Computed values

Q: What does HSE06 on r2SCAN geometries give for an In atom (neighbours O at 2.07, 2.11, 2.12, 2.20 and 2.37 Å; nearest metal Zn at 3.02 Å; 2.43 Å from the defect) at an O vacancy (charge +1; the missing O was bonded to 4 In; nearest metals In at 1.9 Å, In at 2.2 Å, In at 2.3 Å, In at 2.4 Å and Ga at 3.4 Å) in amorphous InGaZnO_x (In/Ga/Zn molar ratio 3/1/2) (remark: a learned potential made the glass; it may ionize in a larger cell)?
A: The l = 0 component of the spin population in the atom's PAW augmentation sphere is 0.012 electrons, the p-projected spin density integrated over the atomic PAW sphere is 0.006 electrons and the net spin of d character in the atom's projector augmented-wave sphere is 0.004 electrons.

Q: What does r2SCAN give for a Zn atom (neighbours O at 1.93, 1.95, 2.01 and 2.10 Å; nearest metal Zn at 2.76 Å; 5.08 Å from the defect) at an O vacancy (charge +1; the missing O was bonded to 1 Ga and 3 Zn; nearest metals Ga at 1.9 Å, Zn at 2.2 Å, Zn at 2.3 Å, Zn at 2.5 Å and Zn at 3.5 Å) in a-GaZnO (Ga:Zn = 1:2) (remark: a learned potential made the glass; it may ionize in a larger cell; this form is never the stable one in HSE06)?
A: The l = 0 component of the spin population in the atom's PAW augmentation sphere is 0.006 electrons, the p-projected spin density integrated over the atomic PAW sphere is 0.004 electrons and the net spin of d character in the atom's projector augmented-wave sphere is 0.002 electrons.

Task: estimate the r2SCAN result for an In atom (neighbours O at 2.07, 2.15, 2.19, 2.19, 2.20 and 2.48 Å; nearest metal Zn at 2.91 Å; 5.59 Å from the defect) at an O vacancy holding one H (charge 0; as H on metal; the missing O was bonded to 2 In and 2 Zn; nearest metals In at 2.0 Å, Zn at 2.0 Å, In at 2.2 Å, Zn at 2.7 Å and Ga at 3.6 Å) in amorphous In-Ga-Zn oxide (In:Ga:Zn = 5:1:6) (remark: a learned potential made the glass; this form is never the stable one in HSE06).
Answer: l = 0 component of the spin population in the atom's PAW augmentation sphere 0.002 electrons, p-projected spin density integrated over the atomic PAW sphere 0.002 electrons and net spin of d character in the atom's projector augmented-wave sphere 0.002 electrons

Q: What does HSE06 on r2SCAN geometries give for an O atom (neighbours Ga at 1.84 Å (which has 4 O), Ga at 1.97 Å (5 O), In at 2.28 Å (5 O), In at 2.45 Å (6 O); 2.19 Å from the defect) at an O vacancy (charge +1; the missing O was bonded to 1 In, 1 Ga and 1 Zn; nearest metals In at 1.9 Å, Zn at 2.1 Å, Ga at 2.3 Å, In at 3.0 Å and In at 3.4 Å) in amorphous InGaZnO4 (remark: a learned potential made the glass; it may ionize in a larger cell; this form is never the stable one in HSE06)?
A: The l = 0 component of the spin population in the atom's PAW augmentation sphere is 0.014 electrons and the p-projected spin density integrated over the atomic PAW sphere is 0.063 electrons.

Q: What does HSE06 on r2SCAN geometries give for an O atom (neighbours Ga at 1.90 Å (which has 3 O), Zn at 1.98 Å (4 O), Zn at 2.08 Å (4 O), Zn at 2.09 Å (4 O); 3.1 Å from the defect) at an O vacancy (charge +1; the missing O was bonded to 2 Ga and 2 Zn; nearest metals Ga at 1.8 Å, Ga at 1.8 Å, Zn at 2.3 Å, Zn at 2.4 Å and Zn at 3.5 Å) in a-GaZnO (Ga:Zn = 1:1) (remark: a learned potential made the glass; this form is never the stable one in HSE06)?
A: The l = 0 component of the spin population in the atom's PAW augmentation sphere is 0.007 electrons and the p-projected spin density integrated over the atomic PAW sphere is 0.047 electrons.

Task: estimate the HSE06 on r2SCAN geometries result for an O atom (neighbours Ga at 1.85 Å (which has 4 O), Zn at 1.89 Å (2 O), Zn at 1.90 Å (4 O); 3.25 Å from the defect) at an O vacancy holding one H (charge 0; as H on metal; the missing O was bonded to 1 Ga and 3 Zn; nearest metals Zn at 1.6 Å, Zn at 1.7 Å, Zn at 1.8 Å, Zn at 3.5 Å and Zn at 3.5 Å) in amorphous In-Ga-Zn oxide (In:Ga:Zn = 1:3:6) (remark: a learned potential made the glass; this form is never the stable one in HSE06).
Answer: l = 0 component of the spin population in the atom's PAW augmentation sphere 0.006 electrons and p-projected spin density integrated over the atomic PAW sphere 0.040 electrons

Q: What does HSE06 on r2SCAN geometries give for an H atom (neighbours Zn at 1.74 Å (which has 3 O), Zn at 1.85 Å (4 O), In at 2.04 Å (4 O); nearest O at 2.58 and 2.65 Å) at an O vacancy holding one H (charge 0; as H on metal; the missing O was bonded to 1 In and 2 Zn; nearest metals Zn at 1.8 Å, Zn at 2.0 Å, In at 2.1 Å, In at 3.2 Å and Zn at 3.3 Å) in a-InZnO (In:Zn = 1:2) (remark: a learned potential made the glass; it may ionize in a larger cell; this form is never the stable one in HSE06)?
A: The l = 0 component of the spin population in the atom's PAW augmentation sphere is 0.003 electrons.

Task: estimate the LAK on r2SCAN geometries result for a Ga atom (neighbours O at 1.81, 1.83 and 1.88 Å; nearest metal Zn at 2.96 Å; 2.09 Å from the defect) with the most spin in its sphere at interstitial H (charge 0; as a hydroxyl; nearest metals Ga at 2.1 Å, Ga at 2.4 Å, Zn at 2.4 Å, Ga at 2.6 Å and Ga at 3.3 Å) in amorphous InGaZnO_x (In/Ga/Zn molar ratio 1/4/1) (remark: a learned potential made the glass; it may ionize in a larger cell; this form is never the stable one in HSE06).
Answer: l = 0 component of the spin population in the atom's PAW augmentation sphere 0.112 electrons, p-projected spin density integrated over the atomic PAW sphere 0.113 electrons and net spin of d character in the atom's projector augmented-wave sphere 0.011 electrons

Q: What does HSE06 on r2SCAN geometries give for an O atom (neighbours Ga at 1.80 Å (which has 3 O), Ga at 1.85 Å (5 O), Zn at 2.07 Å (5 O); 3.24 Å from the defect) at an O vacancy holding one H (charge 0; as H on metal; the missing O was bonded to 3 Ga; nearest metals Ga at 1.5 Å, Ga at 1.8 Å, Ga at 2.1 Å, Ga at 3.2 Å and Ga at 3.7 Å) in a-GaZnO (Ga:Zn = 5:1) (remark: a learned potential made the glass; this form is never the stable one in HSE06)?
A: The l = 0 component of the spin population in the atom's PAW augmentation sphere is 0.003 electrons and the p-projected spin density integrated over the atomic PAW sphere is 0.050 electrons.

Q: What does r2SCAN give for an O atom (neighbours Ga at 1.82 Å (which has 3 O), Zn at 1.89 Å (5 O), Zn at 1.93 Å (4 O); 2.41 Å from the defect) at an O vacancy (charge +1; the missing O was bonded to 1 In, 2 Ga and 1 Zn; nearest metals Ga at 1.8 Å, In at 1.9 Å, Ga at 2.1 Å, Zn at 2.5 Å and Zn at 3.5 Å) in amorphous InGaZnO_x (In/Ga/Zn molar ratio 1/2/1) (remark: a learned potential made the glass; this form is never the stable one in HSE06)?
A: The l = 0 component of the spin population in the atom's PAW augmentation sphere is 0.004 electrons and the p-projected spin density integrated over the atomic PAW sphere is 0.053 electrons.

Task: estimate the r2SCAN result for an In atom (neighbours O at 2.05, 2.10, 2.11, 2.24 and 2.27 Å; nearest metal Ga at 3.03 Å; 4.26 Å from the defect) at an O vacancy (charge +1; the missing O was bonded to 1 In and 2 Zn; nearest metals In at 2.0 Å, Zn at 2.0 Å, Zn at 2.5 Å, In at 3.4 Å and In at 3.4 Å) in amorphous InGaZnO_x (In/Ga/Zn molar ratio 1/3/2) (remark: a learned potential made the glass; this form is never the stable one in HSE06).
Answer: l = 0 component of the spin population in the atom's PAW augmentation sphere 0.002 electrons, p-projected spin density integrated over the atomic PAW sphere 0.000 electrons and net spin of d character in the atom's projector augmented-wave sphere 0.000 electrons

Q: What does HSE06 on r2SCAN geometries give for a Zn atom (neighbours O at 1.93, 1.95 and 1.98 Å; nearest metal Zn at 2.85 Å; 1.58 Å from the defect) at an O vacancy (charge +1; the missing O was bonded to 1 In and 3 Zn; nearest metals Zn at 1.6 Å, In at 2.1 Å, Zn at 2.1 Å, Zn at 2.5 Å and Zn at 3.1 Å) in a-InZnO (In:Zn = 1:3) (remark: a learned potential made the glass; it may ionize in a larger cell; this form is never the stable one in HSE06)?
A: The l = 0 component of the spin population in the atom's PAW augmentation sphere is 0.036 electrons, the p-projected spin density integrated over the atomic PAW sphere is 0.034 electrons and the net spin of d character in the atom's projector augmented-wave sphere is 0.008 electrons.